{"formula": "Sr2SnI6", "sg": "R-3m", "case": "neutral interstitial H (H_i), 36-atom host supercell, chemical potentials taken from the elemental phases", "xc": "DFT (LDA)", "remark": "doubtful: it includes the strain energy of another functional's geometry", "ΔEf [eV]": 1.7}
{"formula": "(10-10) ScNi3Ga2 surface", "sg": "P6_3/mmc", "case": "3.5-Å-thick slab", "xc": "DFT-r2SCAN", "mean nearest-neighbor separation [Å]": 2.390, "slab thickness between the outermost nuclei [Å]": 2.444, "closest atom–atom distance [Å]": 2.305}
{"formula": "CaRh2Ge2", "sg": "I4/mmm", "case": "neutral Ge self-interstitial (Ge_i), cell size N_atoms = 25", "xc": "AM05", "density of states within about 0.4 eV of the Fermi energy [states/eV per atom]": 0.426}
{"formula": "(0001) Rh3Pt surface", "sg": "P6_3/mmc", "case": "4.4-Å-thick slab", "xc": "TASK", "remark": "doubtful", "density of states within about 0.2 eV of the Fermi energy [states/eV per atom]": 1.468}
{"formula": "(11-20) CoPt3 surface", "sg": "R-3m", "case": "6.8-Å-thick slab", "xc": "HSE12s", "net spin moment [Bohr magnetons per atom]": 0.9}
{"formula": "Fe4CoSi", "sg": "P4/mmm", "case": "(110) surface, 7.9 Å film", "xc": "DFT-r2SCAN", "density of states within about 0.2 eV of the Fermi energy [states/eV per atom]": 0.573, "electron spin polarization in an energy window around EF [%]": -33.05, "maximum spin magnetic moment on a single atom [μ_B]": 3.026}
{"formula": "Ti2W3C2N3", "sg": "P3m1", "case": "F-for-C substitution (FC) (next to 6 W), 1/8 substitution", "xc": "DFT-r2SCAN", "density of states within about 0.4 eV of the Fermi energy [states/eV per atom]": 0.374, "electron spin polarization in an energy window around EF [%]": -6.27, "net spin magnetization integrated over the cell [μ_B]": 5.516, "maximum spin magnetic moment on a single atom [μ_B]": 0.493}
{"formula": "indium monotelluride (InTe)", "sg": "Fm-3m", "case": "Au-for-In substitution (AuIn), 1/16 substitution", "xc": "r2SCAN+SOC", "remark": "doubtful: it includes the strain energy of another functional's geometry", "substitutional energy [eV]": 0.7}
{"formula": "(11-20) Ta2MoCrN4 surface", "sg": "P-6m2", "case": "7.1-Å-thick slab", "xc": "vdW-DF2", "density of states within about 0.2 eV of the Fermi energy [states/eV per atom]": 0.649}
{"formula": "SrCaAg3", "sg": "Cmcm", "case": "Na-for-Ca substitution (NaCa), 1/6 substitution", "xc": "DFT-PBEsol", "substitutional energy [eV]": 0.9}
{"formula": "(010) PdNiTe surface", "sg": "Pnma", "case": "3.7-Å-thick slab", "xc": "TM", "IP [eV]": 4.5}
{"formula": "ordered MgSn0.5Si0.5N2", "sg": "I-4", "case": "Sb-for-Si substitution (SbSi), biaxial ε∥ = -1.5% on (001), doping level 1/4", "xc": "DFT-HSE06", "theoretical largest Eg near the Fermi energy [eV]": 2.770, "theoretical gap between the highest occupied and lowest unoccupied levels [eV]": 0.000}
{"formula": "(101) L10 AuCu surface", "sg": "P4/mmm", "case": "6.6-Å-thick slab", "xc": "DFT-HSE06", "remark": "doubtful: it includes the strain energy of another functional's geometry", "surface energy per unit area [J/m²]": 1.0}
{"formula": "ordered Cs0.5K0.5AcCl4", "sg": "Imma", "xc": "N12", "theoretical energy band gap [eV]": 3.9}
{"formula": "SrMnTeO6", "sg": "P312", "case": "neutral O self-interstitial (O_i), cell size N_atoms = 27", "xc": "DFT-HSE06", "theoretical largest Eg near the Fermi energy [eV]": 2.947, "theoretical gap between the highest occupied and lowest unoccupied levels [eV]": 2.947, "net spin magnetization integrated over the cell [μ_B]": 9, "maximum spin magnetic moment on a single atom [μ_B]": 2.750}
{"formula": "ordered MnFeCoSn0.5Si0.5", "sg": "P-4m2", "xc": "DFT-r2SCAN", "theoretical energy band gap [eV]": 0.0}
{"formula": "ordered CsRb2Au3Sb0.5As1.5", "sg": "Pm", "xc": "PET-MAD-S 1.6 (machine-learned potential)", "average volume per atom [Å³ per atom]": 32}
{"formula": "FeCo5B2", "sg": "P2_1", "xc": "DFT-r2SCAN", "density of states within about 0.4 eV of the Fermi energy [states/eV per atom]": 0.717, "electron spin polarization in an energy window around EF [%]": -60.04, "maximum spin magnetic moment on a single atom [μ_B]": 2.622, "energy of mixing ΔE_mix (reference states: Fe3B and Co3B, both in space group Pnma) [meV per atom]": -6.083}
{"formula": "LaCrS3", "sg": "Pnma", "case": "(001) surface, 19.4 Å film", "xc": "r2SCAN+rVV10", "surface energy per unit area [J/m²]": 1.0}
{"formula": "Sr8Ca", "sg": "I4/mmm", "case": "(001) surface, 5.9 Å film", "xc": "DFT-PBEsol", "work function φ [eV]": 2.4}
{"formula": "Ta2WCu", "sg": "P4/mmm", "xc": "PET-OMat-S (machine-learned potential)", "average volume per atom [Å³ per atom]": 16}
{"formula": "CuAu-I-type PtMn", "case": "Mg-for-Mn substitution (MgMn), 1/16 substitution", "xc": "PBEsol+DMFT", "largest screened d-shell local moment in the paramagnetic phase [μ_B]": 3.956, "max. instantaneous d moment [μ_B]": 4.056}
{"formula": "(010) MnFe3Co2 surface", "sg": "Cmmm", "case": "17.9-Å-thick slab", "xc": "DFT (LDA)", "density of states within about 0.2 eV of the Fermi energy [states/eV per atom]": 1.109, "electron spin polarization in an energy window around EF [%]": 22.87, "maximum spin magnetic moment on a single atom [μ_B]": 2.615}
{"formula": "MnIr2Ga", "sg": "Fm-3m", "case": "Cr substituting for Mn, 1 in 8", "xc": "BEEF-vdW", "remark": "doubtful: it includes the strain energy of another functional's geometry", "substitutional energy [eV]": 0.3}